- InYAl2N4 (P3m1), +1.5% biaxial strain in the (0001) plane: M06-2X computed lowest direct bandgap 5.148 eV
- LaScAl$_{2}$O$_{6}$ (P4/mmm), +0.75% [100]/[001] shear strain: AM05 computed lowest direct bandgap 2.190 eV
- RbPbCl3 (R-3): evGW0@r2SCAN computed lowest direct bandgap 6.049 eV
- KYHfTiO$_{6}$ (F$\bar{4}$3m), at the lattice parameters of KLaHfTiO$_{6}$: DFT (r2SCAN) computed lowest direct bandgap 2.690 eV